{"compound": "InO3Sc", "space_group": "R32, #155", "system": "neutral scandium-on-indium antisite defect, 40 atoms per supercell, pure elements as reference", "method": "DFT (PBEsol)", "defect formation enthalpy ΔH_f [eV]": -4.98}
{"compound": "LuCu5", "space_group": "I-4m2", "system": "neutral Cu vacancy (16-fold site), under -2% of biaxial strain in the (001) plane, 24-atom cell, Cu-rich", "method": "PET-OMat-S (machine-learned potential)", "defect formation enthalpy ΔH_f [eV]": 1.12}
{"compound": "Ta2NbVO10", "space_group": "Pm", "system": "neutral Nb-on-Ta antisite (site 1 of 2), 28-atom cell, from the pure elements", "method": "PET-OMAD-S (machine-learned potential)", "defect formation enthalpy ΔH_f [eV]": 0.55}
{"compound": "chalcopyrite zinc silicon diphosphide", "system": "neutral vacant zinc site, 32 atoms per supercell, pure elements as reference", "method": "DFT-LDA", "remark": "doubtful", "defect formation enthalpy ΔH_f [eV]": 3.11}
{"compound": "HgMgTe3Zn", "space_group": "P3m1, #156", "system": "neutral vacant mercury site, 24 atoms per supercell, pure elements as reference", "method": "MACE-MPA-0+D3(BJ) (machine-learned potential)", "defect formation enthalpy ΔH_f [eV]": 0.88}
{"compound": "Ga5AlP6", "space_group": "P3m1", "system": "neutral P vacancy (site 5 of 6), 48-atom cell, from the pure elements", "method": "DFT (PBEsol)", "remark": "doubtful: it includes the strain energy of another functional's geometry", "defect formation enthalpy ΔH_f [eV]": 3.18}
{"compound": "O3PdSr2", "space_group": "Immm, #71", "system": "neutral vacant oxygen site (next to 2 Pd), 30 atoms per supercell, pure elements as reference", "method": "r2SCAN meta-GGA", "remark": "doubtful", "defect formation enthalpy ΔH_f [eV]": 3.20}
{"compound": "Li5O5Sb", "space_group": "C2/m, #12", "system": "neutral hydrogen interstitial defect, 44 atoms per supercell, pure elements as reference", "method": "MACE-MPA-0 (machine-learned potential)", "defect formation enthalpy ΔH_f [eV]": 0.59}
{"compound": "ordered InP0.5As0.5", "space_group": "P1, #1", "system": "neutral vacant indium site (site 3 of 6), 24 atoms per supercell, pure elements as reference", "method": "rev-vdW-DF2", "remark": "doubtful: it includes the strain energy of another functional's geometry", "defect formation enthalpy ΔH_f [eV]": 2.84}
{"compound": "Be4NiSi", "space_group": "F-43m, #216", "system": "neutral beryllium-on-silicon antisite defect, 24 atoms per supercell, pure elements as reference", "method": "r2SCAN meta-GGA", "remark": "doubtful: it includes the strain energy of another functional's geometry", "defect formation enthalpy ΔH_f [eV]": -1.15}
{"compound": "D0c AlPt3", "system": "neutral vacant platinum site (site 1 of 2), 32-atom cell, Pt-rich growth conditions", "method": "DFT (PBEsol)", "defect formation enthalpy ΔH_f [eV]": 2.05}
{"compound": "β-CdH2O2", "system": "neutral vacant oxygen site, biaxial ε_∥ = +1%, (0001) plane in the ordered lattice's basis, cell size 45 atoms, μ_i at pure-element values", "method": "PBE+D3(BJ)", "defect formation enthalpy ΔH_f [eV]": 3.43}